{"compound": "Si in place of Hf at the 180° domain wall on (010) in polar orthorhombic (Pca21) Hf0.5Zr0.5O2", "system": "with the tetragonal pattern kept and the polar layers in register, cations ordered in planes that alternate along c, at +1% biaxial strain across the polar axis, charge 0, defect at (0, 0, 0) of the non-polar parent's cell, one defect per 53 Å² of wall", "method": "r2SCAN+rVV10", "shortest bond of Si (at its best place at the wall) [Å]": 1.67, "Bader charge of Si (at its best place at the wall) [e]": 3.30, "shortest bond of Si (in its preferred domain) [Å]": 1.67, "Bader charge of Si (in its preferred domain) [e]": 3.30}